First-principles data

DFT-HSE06 gives V_N defect in the interface region of a-Al₂O₃ on a-Si₃N₄ (1.8 Å into the amorphous Si3N4 from interface 2, at a site bonded to 3 Si) (remark: one site in one model; a metastable level; this method missed its lab check) a (+3/+2) charge transition level above the a-Si₃N₄ VBM of 1.31 eV, an EC − Et (+3/+2, a-Si₃N₄) of 3.13 eV, a (+3/+2) charge transition level above the a-Al₂O₃ VBM of 3.45 eV and an EC − Et (+3/+2, a-Al₂O₃) of 1.99 eV.